Relaxed structures from a DFT study of S at the coincidence interface of Ru(0001) with Ti(0001)

They can include metastable forms and reference structures, such as a clean host or a free molecule. Learned potentials proposed many of the starting structures, and made any amorphous part.

A periodic cell (Ru96STi52), relaxed in r2SCAN with the first 29 atoms held:
149
Lattice="10.8168 0 0 -5.4084 9.3676 0 -5.4084 3.1225 21.8611" pbc="T T T"
Ti -4.581 6.018 18.827
Ti 5.49 3.174 18.908
Ti -2.504 3.744 18.884
Ti 0.239 4.628 18.886
Ti 3.228 5.356 18.884
Ti -1.746 6.794 18.908
Ti 1.175 7.486 18.897
Ti -6.671 8.085 18.908
Ti -3.651 8.953 18.884
Ti -0.779 9.666 18.897
Ti -8.731 10.269 18.897
Ti -5.787 10.888 18.886
Ti -2.787 11.906 18.886
Ru 3.575 4.398 21.034
Ru -4.574 4.484 21.018
Ru -1.848 4.523 21.034
Ru -5.912 6.779 21.018
Ru -3.257 6.791 21.018
Ru -0.455 6.775 21.002
Ru 2.245 6.794 21.012
Ru -4.653 9.132 21.034
Ru -1.913 9.085 21.012
Ru 0.827 9.14 21.046
Ru -7.3 9.213 21.002
Ru -0.58 11.433 21.002
Ru -8.667 11.541 21.012
Ru 0.93 4.431 21.095
Ru -3.303 11.407 21.095
Ru -5.962 11.584 21.095
Ru -0.524 2.112 1.319
Ru 2.183 2.115 1.319
Ru 4.907 2.117 1.34
Ru 7.613 2.123 1.346
Ru 3.545 4.438 1.308
Ru -1.867 4.478 1.308
Ru 0.827 4.458 1.319
Ru 6.255 4.454 1.307
Ru -3.235 6.816 1.308
Ru -0.535 6.817 1.34
Ru 2.176 6.774 1.346
Ru 4.874 6.784 1.308
Ru -4.603 9.139 1.308
Ru 3.523 9.121 1.34
Ru -1.895 9.157 1.346
Ru 0.828 9.141 1.361
Ru 0.83 1.336 3.432
Ru 3.532 1.343 3.437
Ru 8.951 1.332 3.438
Ru -0.521 3.674 3.432
Ru 2.179 3.675 3.433
Ru 4.889 3.679 3.423
Ru 7.599 3.679 3.429
Ru -1.878 6.02 3.422
Ru 0.822 6.012 3.437
Ru 3.531 6.008 3.428
Ru 6.238 6.018 3.425
Ru -3.235 8.367 3.428
Ru 2.185 8.35 3.45
Ru 4.885 8.356 3.423
Ru 6.244 1.342 3.45
Ru -0.533 8.362 3.45
Ru -0.519 2.115 5.59
Ru 2.183 2.117 5.59
Ru 4.88 2.111 5.591
Ru 7.587 2.107 5.595
Ru -1.87 4.447 5.572
Ru 6.236 4.445 5.556
Ru 0.83 4.455 5.59
Ru 3.525 4.459 5.571
Ru -3.213 6.803 5.557
Ru -0.514 6.796 5.591
Ru 2.179 6.806 5.595
Ru 4.878 6.808 5.557
Ru -4.569 9.149 5.571
Ru -1.865 9.142 5.596
Ru 0.831 9.14 5.583
Ru 3.535 9.148 5.59
Ru -4.576 6.019 7.608
Ru -1.881 1.342 7.714
Ru 0.836 1.329 7.704
Ru 3.534 1.323 7.716
Ru 6.223 1.336 7.715
Ru -3.237 3.662 7.681
Ru -0.526 3.676 7.703
Ru 2.186 3.683 7.703
Ru 4.86 3.673 7.674
Ru -1.856 5.996 7.675
Ru 0.843 6.022 7.715
Ru 3.53 6.036 7.681
Ru -0.515 8.345 7.715
Ru -5.918 8.386 7.675
Ru -3.206 8.356 7.682
Ru 2.194 8.373 7.715
Ru 6.207 4.441 9.725
Ru -3.192 6.778 9.73
Ru 4.894 6.836 9.729
Ru 0.832 9.14 9.815
Ru -0.496 2.118 9.861
Ru 2.169 2.135 9.86
Ru 7.531 2.106 9.896
Ru 4.839 2.154 9.882
Ru -1.897 4.366 9.854
Ru 0.824 4.435 9.862
Ru 3.475 4.524 9.851
Ru -0.525 6.738 9.88
Ru 2.208 6.856 9.897
Ru -1.834 9.094 9.898
Ru -4.486 9.162 9.854
Ru 3.593 9.166 9.881
S -4.571 6.013 11.503
Ti -1.916 2.059 12.027
Ti 3.8 3.611 12.03
Ti -3.974 3.824 12.047
Ti -1.289 5.125 12.026
Ti 1.471 5.694 12.027
Ti 4.041 6.575 12.04
Ti -0.303 7.964 12.019
Ti 2.408 8.753 12.016
Ti -5.453 9.331 12.026
Ti -2.488 10.312 12.03
Ti 0.365 10.699 12.02
Ti 0.823 2.9 12.077
Ti -3.005 7.654 12.05
Ti -4.581 6.014 13.985
Ti 5.337 3.069 14.329
Ti -2.434 3.813 14.341
Ti 0.362 4.564 14.35
Ti 3.254 5.261 14.337
Ti -1.585 6.722 14.327
Ti 1.306 7.474 14.301
Ti -6.689 8.263 14.324
Ti -3.752 8.985 14.343
Ti -0.866 9.557 14.302
Ti 2.033 10.394 14.299
Ti 2.496 2.467 14.352
Ti -5.797 11.031 14.352
Ti -4.167 4.377 16.514
Ti -6.209 6.477 16.514
Ti -3.37 7.199 16.515
Ti 0.825 2.897 16.64
Ti 3.769 3.628 16.618
Ti -1.28 5.079 16.616
Ti 1.64 5.781 16.612
Ti -0.426 7.941 16.625
Ti 2.491 8.655 16.623
Ti -5.421 9.348 16.618
Ti -2.489 10.121 16.615
Ti 0.416 10.822 16.622
Ti -7.487 11.523 16.614

A periodic cell (Ru96STi52), relaxed in r2SCAN with the first 29 atoms held:
149
Lattice="10.8168 0 0 -5.4084 9.3676 0 -5.4084 3.1225 21.8611" pbc="T T T"
Ti -4.581 6.018 18.827
Ti 5.49 3.174 18.908
Ti -2.504 3.744 18.884
Ti 0.239 4.628 18.886
Ti 3.228 5.356 18.884
Ti -1.746 6.794 18.908
Ti 1.175 7.486 18.897
Ti -6.671 8.085 18.908
Ti -3.651 8.953 18.884
Ti -0.779 9.666 18.897
Ti -8.731 10.269 18.897
Ti -5.787 10.888 18.886
Ti -2.787 11.906 18.886
Ru 3.575 4.398 21.034
Ru -4.574 4.484 21.018
Ru -1.848 4.523 21.034
Ru -5.912 6.779 21.018
Ru -3.257 6.791 21.018
Ru -0.455 6.775 21.002
Ru 2.245 6.794 21.012
Ru -4.653 9.132 21.034
Ru -1.913 9.085 21.012
Ru 0.827 9.14 21.046
Ru -7.3 9.213 21.002
Ru -0.58 11.433 21.002
Ru -8.667 11.541 21.012
Ru 0.93 4.431 21.095
Ru -3.303 11.407 21.095
Ru -5.962 11.584 21.095
Ru -0.528 2.107 1.319
Ru 2.179 2.11 1.32
Ru 4.903 2.111 1.341
Ru 7.609 2.117 1.346
Ru 3.541 4.433 1.309
Ru 6.251 4.448 1.307
Ru -1.871 4.472 1.308
Ru 0.823 4.453 1.318
Ru -3.239 6.811 1.309
Ru -0.54 6.812 1.339
Ru 2.172 6.768 1.346
Ru 4.87 6.778 1.306
Ru -4.607 9.133 1.308
Ru 3.52 9.116 1.34
Ru -1.899 9.152 1.346
Ru 0.824 9.137 1.361
Ru 0.822 1.325 3.433
Ru 3.524 1.333 3.438
Ru 8.944 1.322 3.438
Ru -0.529 3.665 3.433
Ru 2.171 3.666 3.431
Ru 4.881 3.669 3.424
Ru 7.592 3.671 3.429
Ru -1.886 6.01 3.422
Ru 0.814 6.002 3.436
Ru 3.523 5.998 3.429
Ru 6.231 6.007 3.426
Ru 2.177 8.341 3.448
Ru 4.878 8.345 3.424
Ru -3.243 8.355 3.429
Ru -0.54 8.353 3.45
Ru 6.237 1.333 3.453
Ru -0.53 2.1 5.59
Ru 2.17 2.103 5.588
Ru 4.869 2.097 5.593
Ru 7.579 2.095 5.595
Ru -1.883 4.434 5.573
Ru 0.819 4.442 5.59
Ru 3.512 4.443 5.573
Ru 6.226 4.428 5.56
Ru -3.225 6.786 5.561
Ru -0.527 6.783 5.587
Ru 2.168 6.794 5.594
Ru 4.87 6.791 5.554
Ru -4.58 9.132 5.572
Ru -1.877 9.126 5.595
Ru 0.819 9.128 5.584
Ru 3.525 9.136 5.589
Ru -4.589 5.989 7.617
Ru -1.893 1.325 7.716
Ru 0.822 1.309 7.704
Ru 3.517 1.302 7.712
Ru 6.215 1.323 7.719
Ru -3.251 3.645 7.689
Ru -0.542 3.658 7.701
Ru 2.17 3.661 7.703
Ru 4.843 3.654 7.68
Ru -1.87 5.98 7.673
Ru 0.826 6.008 7.708
Ru 3.513 6.013 7.676
Ru -3.219 8.329 7.684
Ru -0.53 8.328 7.714
Ru -5.932 8.365 7.675
Ru 2.18 8.363 7.709
Ru -3.226 6.729 9.748
Ru 4.87 6.809 9.703
Ru 0.799 4.43 9.849
Ru 6.191 4.394 9.758
Ru -4.521 9.123 9.836
Ru 0.812 9.127 9.814
Ru -0.509 2.104 9.855
Ru 2.146 2.109 9.876
Ru 4.81 2.116 9.858
Ru 7.528 2.088 9.909
Ru -1.916 4.35 9.866
Ru 3.429 4.508 9.856
Ru -0.538 6.73 9.879
Ru 2.195 6.85 9.879
Ru -1.859 9.072 9.893
Ru 3.593 9.142 9.895
S -4.718 5.916 11.533
Ti -1.837 2.105 12.035
Ti 3.972 3.719 12.016
Ti -1.214 5.146 12.018
Ti 1.516 5.76 12.017
Ti -3.106 7.605 12
Ti -0.344 8.012 12.009
Ti 2.377 8.854 12.014
Ti -5.393 9.458 12.045
Ti -2.427 10.322 12.019
Ti 0.404 10.789 12.007
Ti 0.938 2.99 12.067
Ti -3.777 3.89 12.121
Ti 4.031 6.802 12.054
Ti -4.622 6.027 13.999
Ti 2.558 2.499 14.331
Ti 5.392 3.104 14.332
Ti 3.262 5.314 14.326
Ti -1.615 6.741 14.302
Ti 1.318 7.508 14.291
Ti -6.677 8.352 14.338
Ti -3.705 8.979 14.326
Ti -0.81 9.603 14.297
Ti 2.069 10.467 14.303
Ti -2.348 3.851 14.386
Ti 0.415 4.632 14.356
Ti -5.714 11.095 14.363
Ti -4.149 4.394 16.519
Ti -6.204 6.499 16.513
Ti -3.361 7.207 16.52
Ti 0.851 2.927 16.638
Ti 3.783 3.653 16.605
Ti -1.253 5.11 16.624
Ti 1.662 5.808 16.623
Ti -0.427 7.952 16.617
Ti 2.489 8.677 16.623
Ti -5.399 9.367 16.618
Ti -2.483 10.14 16.605
Ti 0.429 10.84 16.623
Ti -7.46 11.525 16.617

A slab (Ru96STi52, net moment 12.7 μB), relaxed in r2SCAN with the first 29 atoms held:
149
Lattice="10.8168 0 0 -5.4084 9.3676 0 0 0 32.56" pbc="T T F"
Ti 4.628 0.299 13.322
Ti 7.493 0.902 13.322
Ti -0.381 1.521 13.312
Ti 2.62 2.539 13.312
Ti 5.489 3.175 13.334
Ti 8.312 3.745 13.309
Ti 0.238 4.629 13.312
Ti 3.227 5.357 13.309
Ti 6.235 6.019 13.253
Ti -1.747 6.795 13.334
Ti 1.174 7.487 13.322
Ti 4.145 8.086 13.334
Ti -3.652 8.955 13.309
Ru 4.827 2.066 15.428
Ru 7.557 2.175 15.438
Ru 6.242 4.485 15.444
Ru -3.258 6.792 15.444
Ru -0.456 6.776 15.428
Ru 2.244 6.795 15.438
Ru 4.903 6.78 15.444
Ru -1.915 9.086 15.438
Ru 3.516 9.214 15.428
Ru 2.104 2.04 15.521
Ru -0.555 2.217 15.521
Ru 0.929 4.432 15.521
Ru 3.573 4.399 15.46
Ru -1.849 4.524 15.46
Ru -4.655 9.133 15.46
Ru 0.826 9.141 15.472
S 5.54 5.335 4.896
Ti -3.491 7.049 6.31
Ti 3.862 3.753 6.358
Ti -0.029 0.05 6.524
Ti 0.879 2.935 6.508
Ti -1.204 4.994 6.538
Ti 1.626 5.789 6.525
Ti -0.492 7.938 6.516
Ti 2.956 0.728 6.55
Ti 5.809 1.442 6.552
Ti 8.793 2.127 6.561
Ti 6.772 4.27 6.599
Ti 4.518 6.624 6.584
Ti 2.412 8.697 6.551
Ti 2.543 2.472 8.624
Ti -1.763 6.721 8.601
Ti -3.745 8.808 8.595
Ti 4.609 0.218 8.721
Ti 7.476 1.029 8.71
Ti -0.316 1.709 8.7
Ti 5.336 3.135 8.674
Ti 8.39 3.813 8.743
Ti 0.417 4.586 8.716
Ti 3.297 5.272 8.666
Ti 6.232 6.036 8.704
Ti 1.223 7.432 8.681
Ti 4.106 8.276 8.72
Ti 2.877 0.764 11.028
Ti 3.784 3.632 11.008
Ti 6.676 4.299 11.005
Ti -1.297 5.114 11.029
Ti 4.524 6.484 11.004
Ti -3.318 7.266 10.989
Ti 5.413 9.319 11.029
Ti 5.83 1.478 11.064
Ti 8.78 2.151 11.055
Ti 0.843 2.909 11.073
Ti 1.656 5.772 11.058
Ti -0.445 7.916 11.055
Ti 2.468 8.654 11.062
Ru 2.172 0.527 17.629
Ru 4.87 0.539 17.597
Ru 7.576 0.572 17.596
Ru 10.276 0.572 17.624
Ru 0.825 2.897 17.649
Ru 3.521 2.876 17.625
Ru 6.21 2.894 17.599
Ru 8.915 2.914 17.63
Ru -0.505 5.242 17.625
Ru 2.203 5.25 17.631
Ru 4.882 5.237 17.608
Ru 7.587 5.24 17.608
Ru -1.865 7.561 17.598
Ru 0.843 7.58 17.596
Ru 3.538 7.603 17.598
Ru 6.231 7.581 17.608
Ru -0.539 2.12 19.728
Ru 2.179 2.103 19.728
Ru 4.882 2.107 19.71
Ru 7.574 2.121 19.715
Ru -1.88 4.468 19.72
Ru 0.834 4.465 19.728
Ru 3.538 4.452 19.719
Ru 6.234 4.457 19.716
Ru -3.231 6.8 19.716
Ru -0.52 6.804 19.71
Ru 2.187 6.807 19.714
Ru 4.88 6.8 19.715
Ru -4.593 9.136 19.72
Ru -1.878 9.129 19.714
Ru 0.825 9.141 19.712
Ru 3.521 9.145 19.71
Ru 2.175 0.552 21.87
Ru 4.878 0.553 21.863
Ru 7.582 0.558 21.863
Ru 10.287 0.556 21.87
Ru 0.823 2.897 21.864
Ru 3.527 2.896 21.87
Ru 6.229 2.899 21.87
Ru 8.934 2.899 21.87
Ru -0.527 5.239 21.87
Ru 2.179 5.24 21.87
Ru 4.88 5.24 21.87
Ru 7.583 5.239 21.87
Ru -1.881 7.578 21.87
Ru 0.826 7.582 21.863
Ru 3.53 7.583 21.87
Ru 6.233 7.58 21.871
Ru -0.53 2.116 24.012
Ru 2.175 2.115 24.012
Ru 4.88 2.114 24.008
Ru 7.582 2.116 24.009
Ru -1.88 4.459 24.013
Ru 0.824 4.458 24.012
Ru 3.528 4.456 24.013
Ru 6.232 4.458 24.013
Ru -3.233 6.8 24.014
Ru -0.528 6.801 24.008
Ru 2.176 6.8 24.01
Ru 4.879 6.799 24.013
Ru -4.587 9.141 24.013
Ru -1.88 9.141 24.01
Ru 0.823 9.142 24.009
Ru 3.526 9.142 24.008
Ru 2.175 0.555 26.055
Ru 4.882 0.555 26.055
Ru 7.583 0.554 26.055
Ru 10.287 0.555 26.056
Ru 0.824 2.897 26.054
Ru 3.528 2.896 26.056
Ru 6.234 2.895 26.056
Ru 8.937 2.898 26.056
Ru -0.527 5.24 26.056
Ru 2.176 5.238 26.055
Ru 4.881 5.238 26.056
Ru 7.585 5.24 26.056
Ru -1.88 7.583 26.056
Ru 0.823 7.583 26.055
Ru 3.526 7.58 26.056
Ru 6.231 7.581 26.056

A slab (Ru96STi52, net moment 13.1 μB), relaxed in r2SCAN with the first 29 atoms held:
149
Lattice="10.8168 0 0 -5.4084 9.3676 0 0 0 32.56" pbc="T T F"
Ti 4.628 0.299 13.322
Ti 7.493 0.902 13.322
Ti -0.381 1.521 13.312
Ti 2.62 2.539 13.312
Ti 5.489 3.175 13.334
Ti 8.312 3.745 13.309
Ti 0.238 4.629 13.312
Ti 3.227 5.357 13.309
Ti 6.235 6.019 13.253
Ti -1.747 6.795 13.334
Ti 1.174 7.487 13.322
Ti 4.145 8.086 13.334
Ti -3.652 8.955 13.309
Ru 4.827 2.066 15.428
Ru 7.557 2.175 15.438
Ru 6.242 4.485 15.444
Ru -3.258 6.792 15.444
Ru -0.456 6.776 15.428
Ru 2.244 6.795 15.438
Ru 4.903 6.78 15.444
Ru -1.915 9.086 15.438
Ru 3.516 9.214 15.428
Ru 2.104 2.04 15.521
Ru -0.555 2.217 15.521
Ru 0.929 4.432 15.521
Ru 3.573 4.399 15.46
Ru -1.849 4.524 15.46
Ru -4.655 9.133 15.46
Ru 0.826 9.141 15.472
S 5.423 3.13 4.707
Ti 5.813 1.487 6.423
Ti 3.772 3.605 6.397
Ti 6.627 4.327 6.407
Ti -0.004 0.025 6.476
Ti 0.839 2.935 6.508
Ti -1.264 5.092 6.515
Ti 1.632 5.749 6.531
Ti -3.311 7.197 6.494
Ti -0.387 7.953 6.532
Ti 2.448 8.654 6.508
Ti 2.85 0.725 6.644
Ti 8.797 2.124 6.641
Ti 4.584 6.568 6.628
Ti 4.611 0.264 8.692
Ti 7.423 0.953 8.696
Ti -0.294 1.678 8.705
Ti 2.496 2.503 8.695
Ti 5.396 3.143 8.662
Ti 8.289 3.887 8.666
Ti 0.361 4.556 8.693
Ti 3.309 5.261 8.667
Ti 6.292 5.983 8.681
Ti -1.662 6.779 8.672
Ti 1.275 7.43 8.691
Ti 4.121 8.291 8.681
Ti -3.817 8.819 8.684
Ti 2.889 0.754 11.022
Ti 5.821 1.471 11.049
Ti 8.759 2.17 11.021
Ti 3.796 3.64 11.016
Ti 6.679 4.313 11.008
Ti -1.304 5.099 11.026
Ti 1.645 5.754 11.048
Ti 4.539 6.494 10.988
Ti -3.33 7.245 11.026
Ti 5.388 9.325 11.042
Ti 0.834 2.906 11.079
Ti -0.431 7.945 11.058
Ti 2.487 8.649 11.064
Ru 2.172 0.527 17.63
Ru 4.87 0.539 17.597
Ru 7.577 0.572 17.596
Ru 10.275 0.572 17.625
Ru 0.825 2.896 17.648
Ru 3.521 2.876 17.625
Ru 6.21 2.894 17.599
Ru 8.915 2.915 17.63
Ru -0.506 5.242 17.624
Ru 2.203 5.249 17.63
Ru 4.882 5.237 17.608
Ru 7.587 5.24 17.608
Ru -1.865 7.561 17.598
Ru 0.844 7.58 17.596
Ru 3.538 7.603 17.598
Ru 6.231 7.582 17.608
Ru -0.539 2.12 19.728
Ru 2.179 2.103 19.728
Ru 4.882 2.107 19.71
Ru 7.574 2.121 19.714
Ru -1.88 4.468 19.72
Ru 0.834 4.465 19.728
Ru 3.538 4.452 19.719
Ru 6.234 4.457 19.715
Ru -3.231 6.8 19.716
Ru -0.52 6.804 19.71
Ru 2.187 6.806 19.714
Ru 4.88 6.8 19.715
Ru -4.593 9.136 19.72
Ru -1.878 9.129 19.714
Ru 0.825 9.141 19.712
Ru 3.521 9.145 19.71
Ru 2.174 0.553 21.87
Ru 4.878 0.553 21.863
Ru 7.582 0.558 21.863
Ru 10.287 0.556 21.87
Ru 0.823 2.897 21.864
Ru 3.527 2.897 21.87
Ru 6.228 2.899 21.87
Ru 8.934 2.899 21.87
Ru -0.528 5.239 21.87
Ru 2.178 5.24 21.87
Ru 4.88 5.24 21.87
Ru 7.582 5.239 21.87
Ru -1.881 7.578 21.87
Ru 0.826 7.582 21.863
Ru 3.53 7.583 21.87
Ru 6.233 7.58 21.871
Ru -0.53 2.116 24.012
Ru 2.175 2.115 24.012
Ru 4.88 2.114 24.008
Ru 7.582 2.116 24.01
Ru -1.88 4.459 24.013
Ru 0.824 4.458 24.012
Ru 3.528 4.456 24.013
Ru 6.232 4.458 24.013
Ru -3.233 6.8 24.014
Ru -0.528 6.801 24.008
Ru 2.175 6.8 24.01
Ru 4.879 6.799 24.014
Ru -4.587 9.142 24.013
Ru -1.881 9.141 24.01
Ru 0.823 9.142 24.009
Ru 3.525 9.142 24.008
Ru 2.174 0.555 26.055
Ru 4.882 0.555 26.055
Ru 7.583 0.554 26.055
Ru 10.287 0.555 26.056
Ru 0.824 2.897 26.054
Ru 3.528 2.896 26.056
Ru 6.234 2.895 26.056
Ru 8.937 2.898 26.056
Ru -0.527 5.24 26.056
Ru 2.176 5.238 26.056
Ru 4.881 5.238 26.056
Ru 7.585 5.24 26.056
Ru -1.88 7.583 26.056
Ru 0.823 7.583 26.055
Ru 3.526 7.58 26.056
Ru 6.23 7.581 26.056

A slab (Ru96STi52, net moment 14.4 μB), relaxed in r2SCAN with the first 29 atoms held:
149
Lattice="10.8168 0 0 -5.4084 9.3676 0 0 0 32.56" pbc="T T F"
Ti 4.628 0.299 13.322
Ti 7.493 0.902 13.322
Ti -0.381 1.521 13.312
Ti 2.62 2.539 13.312
Ti 5.489 3.175 13.334
Ti 8.312 3.745 13.309
Ti 0.238 4.629 13.312
Ti 3.227 5.357 13.309
Ti 6.235 6.019 13.253
Ti -1.747 6.795 13.334
Ti 1.174 7.487 13.322
Ti 4.145 8.086 13.334
Ti -3.652 8.955 13.309
Ru 4.827 2.066 15.428
Ru 7.557 2.175 15.438
Ru 6.242 4.485 15.444
Ru -3.258 6.792 15.444
Ru -0.456 6.776 15.428
Ru 2.244 6.795 15.438
Ru 4.903 6.78 15.444
Ru -1.915 9.086 15.438
Ru 3.516 9.214 15.428
Ru 2.104 2.04 15.521
Ru -0.555 2.217 15.521
Ru 0.929 4.432 15.521
Ru 3.573 4.399 15.46
Ru -1.849 4.524 15.46
Ru -4.655 9.133 15.46
Ru 0.826 9.141 15.472
Ti 10.796 0.02 6.498
Ti 2.895 0.751 6.514
Ti 5.809 1.453 6.515
Ti 8.724 2.166 6.514
Ti 0.809 2.898 6.51
Ti 3.717 3.617 6.497
Ti 6.637 4.338 6.498
Ti -1.267 5.056 6.498
Ti 1.628 5.778 6.515
Ti 4.553 6.499 6.497
Ti -3.351 7.225 6.498
Ti -0.441 7.949 6.514
Ti 2.468 8.657 6.515
Ti 4.554 0.256 8.681
Ti 7.472 0.978 8.681
Ti -0.42 1.693 8.682
Ti 2.472 2.433 8.682
Ti 5.382 3.142 8.661
Ti 8.3 3.855 8.661
Ti 0.387 4.567 8.682
Ti 3.308 5.304 8.662
Ti 6.221 6.02 8.659
Ti -1.684 6.731 8.661
Ti 1.228 7.459 8.681
Ti 4.149 8.185 8.661
Ti -3.759 8.903 8.662
Ti 2.89 0.756 11.045
Ti 8.745 2.174 11.045
Ti 3.782 3.636 11.022
Ti 6.671 4.322 11.011
Ti -1.303 5.095 11.024
Ti 1.637 5.761 11.045
Ti 4.536 6.483 11.013
Ti -3.342 7.253 11.012
Ti 5.383 9.329 11.024
Ti 5.819 1.467 11.053
Ti 0.818 2.896 11.069
Ti -0.446 7.942 11.055
Ti 2.488 8.647 11.055
Ru 2.173 0.527 17.627
Ru 4.871 0.537 17.601
Ru 7.577 0.572 17.593
Ru 10.275 0.573 17.624
Ru 0.826 2.897 17.649
Ru 3.521 2.877 17.63
Ru 6.211 2.895 17.603
Ru 8.915 2.915 17.631
Ru -0.505 5.242 17.625
Ru 2.203 5.248 17.631
Ru 4.882 5.237 17.605
Ru 7.587 5.24 17.609
Ru -1.864 7.561 17.599
Ru 0.842 7.579 17.598
Ru 3.538 7.603 17.597
Ru 6.232 7.582 17.607
Ru -0.538 2.122 19.727
Ru 2.178 2.105 19.731
Ru 4.883 2.106 19.7
Ru 7.576 2.123 19.718
Ru -1.88 4.467 19.723
Ru 0.836 4.465 19.731
Ru 3.536 4.453 19.723
Ru 6.237 4.457 19.718
Ru -3.228 6.799 19.714
Ru -0.52 6.806 19.713
Ru 2.185 6.805 19.713
Ru 4.88 6.8 19.713
Ru -4.593 9.135 19.717
Ru -1.877 9.126 19.717
Ru 0.824 9.138 19.715
Ru 3.521 9.145 19.708
Ru 7.584 0.557 21.846
Ru 2.173 0.551 21.853
Ru 4.879 0.555 21.862
Ru 10.288 0.554 21.863
Ru 0.826 2.896 21.871
Ru 3.529 2.896 21.869
Ru 6.226 2.898 21.87
Ru 8.932 2.898 21.877
Ru -0.527 5.239 21.875
Ru 2.181 5.238 21.877
Ru 4.88 5.242 21.854
Ru 7.581 5.238 21.876
Ru -1.88 7.58 21.877
Ru 0.826 7.583 21.87
Ru 3.532 7.584 21.864
Ru 6.232 7.581 21.864
Ru -0.529 2.114 24.009
Ru 2.182 2.117 24.018
Ru 4.881 2.114 23.976
Ru 7.577 2.118 24.015
Ru 3.529 4.45 24.019
Ru -1.882 4.458 24.011
Ru 0.826 4.457 24.012
Ru 6.232 4.452 24.017
Ru -3.234 6.8 24.01
Ru -0.528 6.803 24.007
Ru 2.178 6.8 24.007
Ru 4.88 6.807 24.012
Ru -4.593 9.137 24.01
Ru -1.876 9.144 24.014
Ru 0.819 9.145 24.016
Ru 3.532 9.138 24.007
Ru 2.137 0.532 26.046
Ru 7.622 0.531 26.046
Ru -0.527 5.24 26.05
Ru 4.881 5.28 26.046
Ru 4.879 0.436 26.122
Ru 10.289 0.56 26.053
Ru 0.841 2.901 26.056
Ru 8.921 2.903 26.059
Ru 3.43 2.954 26.125
Ru 6.336 2.957 26.124
Ru 2.181 5.221 26.059
Ru 7.58 5.222 26.059
Ru -1.866 7.596 26.059
Ru 0.812 7.594 26.058
Ru 3.522 7.577 26.053
Ru 6.236 7.579 26.052
S 4.887 2.113 27.693
